Computed values

formula, symmetry, system, theory, remark, result
Sr3In2Sn2, "Immm, No. 71", "(010) slab, film thickness 9.8 Å", r²SCAN, -, specific surface energy 0.78 J m⁻²
MgRhZn, -, "film with its surfaces parallel to the (001) planes, ≈14-Å-thick layer with the outermost Mg substituted by Cd, indices in the ordered crystal's lattice basis", GGA-PBEsol, -, density of electronic states g(E) within roughly 0.2 eV on either side of the Fermi level 0.459 states/eV per atom
Zr3Te2Se, "Cmcm, No. 63", -, r²SCAN, -, volume per atom 22.9 Å3/atom
Hg2As3Br, "C2/c, No. 15", -, HISS, -, calculated band gap 1.69 eV
RbAgF2, R-3m, "(10-10) surface, 7.1 Å film", r²SCAN, -, ionisation energy 5.24 eV
CaLaZnIn, F-43m, "(110) surface, 5.3 Å film", r2SCAN+SOC, -, calculated band gap 0.00 eV
MnPt3Al2, P4/mmm, -, mBEEF, -, density of electronic states g(E) within roughly 0.4 eV on either side of the Fermi level 0.308 states/eV per atom; largest atomic spin magnetic moment 4.150 μB
MoPt4, "I4/m, No. 87", "(100) slab, film thickness 9.3 Å", HSE, -, work function Φ 5.25 eV
InAl2N3, "Cm, No. 8", -, GGA-PBEsol, -, ΔE_f -0.94 eV/atom
SrO4Cl2, "Ccce, No. 68", "nanosheet, thickness of 2 layers", vdW-DF3-opt2, -, electron affinity (EA) 2.07 eV
In3N2P, Cc, "Ge substituting for P, 1 in 6", GGA-PBEsol, -, substitutional energy 1.57 eV
Ga2AlSb3, "Pmm2, No. 25", -, r²SCAN, -, a 4.351 Å; b 13.05 Å; c lattice constant 6.136 Å
K2Mg3SiP4, "C2, No. 5", "Ag_{Mg} (site 1 of 3), 1/9 substitution", GGA-PBEsol, -, substitutional energy 1.88 eV
CoNi2Cu, "R-3m, No. 166", "(11-20) slab, film thickness 3.7 Å", GGA-PBEsol, -, calculated band gap 0.00 eV
Ba2CuO3, "Immm, No. 71", -, HSE, -, density of electronic states g(E) within roughly 0.2 eV on either side of the Fermi level 0.087 states/eV per atom
Ga2AlAsSe3, "Cm, No. 8", "Sn_{Al}, 1/6 substitution", r2SCAN+D3(BJ)-ATM, doubtful, substitutional energy 2.28 eV
Si2CGe, "Cm, No. 8", "(010) slab, film thickness 6.6 Å", HSE, doubtful: this k-mesh is coarse for a metal, electron affinity (EA) 4.19 eV
GeSi6C6Sn, "Cm, No. 8", "Sn_{i}⁰, 28 atoms/cell", BEEF-vdW, -, density of electronic states g(E) within roughly 0.4 eV on either side of the Fermi level 0.153 states/eV per atom
TaPdCu4, "F-43m, No. 216", -, OFR2, "doubtful: the average over energy may be far from the value at the Fermi level itself, and can even change the other way", density of electronic states g(E) within roughly 0.4 eV on either side of the Fermi level 0.466 states/eV per atom
LiHAlPO5, "P-1, No. 2", -, LDA, -, calculated largest energy gap near the Fermi level 5.839 eV; calculated energy gap between occupied and unoccupied states 5.839 eV
Pt3In, C2/m, "neutral N interstitial, 32-atom cell, Pt-rich", HSE, doubtful: it includes the strain energy of another functional's geometry, defect formation enthalpy ΔH_f 3.13 eV
BiSbSe2Te, "R3m, No. 160", "nanosheet, 1-layer-thick film", r2SCAN+D3(BJ), -, ΔE_f -0.21 eV/atom
NaFeS2O8, C2/m, -, GAM, not the ground state, largest atomic spin magnetic moment 4.075 μB
Nb4Ru5Ir, "P-1, No. 2", -, optB86b-vdW, -, density of electronic states g(E) within roughly 0.2 eV on either side of the Fermi level 0.668 states/eV per atom
Hf2Ti2Ni4SiGe3, "Cm, No. 8", -, GGA-PBEsol, doubtful, m_e* 0.74 m₀
Ni3Sb, "I4/mmm, No. 139", "(100) slab, film thickness 7.3 Å", LDA, -, density of electronic states g(E) within roughly 0.2 eV on either side of the Fermi level 1.373 states/eV per atom
RbBS3, "P21/c, No. 14", "(001) slab, film thickness 5.6 Å", r2SCAN+D3(BJ), -, specific surface energy 0.36 J m⁻²
Ir2Pt, "I4/mmm, No. 139", -, HSEsol+SOC, -, density of electronic states g(E) within roughly 0.2 eV on either side of the Fermi level 0.916 states/eV per atom; mean magnitude of the group velocity on the Fermi surface 5.361 10⁵ m/s
La2Pd2PAsO2, P4mm, "Sn substituting for As, 1 in 4", r²SCAN, -, substitutional energy 0.30 eV
ZrSnSe4, -, nanosheet, r²SCAN, doubtful, electron affinity (EA) 4.55 eV
Ba2PbF6, "Immm, No. 71", "(001) slab, film thickness 6.4 Å", HSE, -, electron affinity (EA) 0.47 eV
Ag5Al4, "I4/mmm, No. 139", -, GGA-PBEsol, -, lowest ω_opt(Γ) (< 0 if imaginary) 31.93 1/cm